DFT (PBE) run on GaAlNAs in P3m1, Mg_Ga (3-fold site), 12.5% Mg doping finished: density of electronic states g(E) within roughly 0.4 eV on either side of the Fermi level = 0.091 states/eV per atom
DFT (PBE) run on Ag11CuSn4 in Fmm2 finished: density of electronic states g(E) within roughly 0.4 eV on either side of the Fermi level = 0.279 states/eV per atom
DFT-LDA run on C15 HfFe2 in Fd-3m, Zr_Hf, 25% Zr doping finished: density of electronic states g(E) within roughly 0.4 eV on either side of the Fermi level = 0.965 states/eV per atom, spin polarisation near the Fermi level = -10.70 %, total spin moment per cell = 12.21 μ_B, highest spin moment of any atom = 1.724 μ_B
DFT-LDA run on TaSi5Ge6 in P-4m2 finished: density of electronic states g(E) within roughly 0.4 eV on either side of the Fermi level = 0.335 states/eV per atom
DFT (PBEsol) run on CoNiO3 in R-3, neutral Ni_Co, 40-site supercell finished: density of electronic states g(E) within roughly 0.4 eV on either side of the Fermi level = 0.538 states/eV per atom, spin polarisation near the Fermi level = 39.47 %, total spin moment per cell = 8.721 μ_B, highest spin moment of any atom = 0.835 μ_B
r2SCAN meta-GGA run on NiAs-type nickel(II) sulfide, Cu_Ni, 16.7% Cu doping finished: density of electronic states g(E) within roughly 0.4 eV on either side of the Fermi level = 0.682 states/eV per atom
RPBE run on TaWSe4 in P-6m2, Nb_Ta, 1 out of 4 finished: density of electronic states g(E) within roughly 0.4 eV on either side of the Fermi level = 0.365 states/eV per atom
DFT (PBE) run on MnFe in Pm-3m, Zn_Mn, 12.5% Zn doping finished: density of electronic states g(E) within roughly 0.4 eV on either side of the Fermi level = 1.382 states/eV per atom, spin polarisation near the Fermi level = 48.92 %, total spin moment per cell = 19.96 μ_B, highest spin moment of any atom = 1.704 μ_B
DFT (PBEsol) run on C15 ZrMo2, Nb_Mo, 25% Nb doping finished: density of electronic states g(E) within roughly 0.4 eV on either side of the Fermi level = 0.763 states/eV per atom
vdW-DF run on InBP2 in R3m finished: density of electronic states g(E) within roughly 0.4 eV on either side of the Fermi level = 0.064 states/eV per atom
DFT (PBE) run on CeLaRu4 in F-43m, Y_Ce, 1 out of 4 finished: density of electronic states g(E) within roughly 0.4 eV on either side of the Fermi level = 1.679 states/eV per atom
DFT (PBE) run on vanadium monoselenide (VSe) in P6_3/mmc (remark: not the ground state) finished: density of electronic states g(E) within roughly 0.4 eV on either side of the Fermi level = 0.758 states/eV per atom, spin polarisation near the Fermi level = 52.20 %, highest spin moment of any atom = 2.648 μ_B